Calculated properties

LiBr(110) (Fm-3m)/Ba2ZrO4(001) (I4/mmm) interface, lattice match 2 | r2SCAN+rVV10 | work per unit area to separate the interface into two free surfaces 0.673 J/m^2 | d_min (film–substrate) 1.81 Å | interface dipole Δ 1.86 eV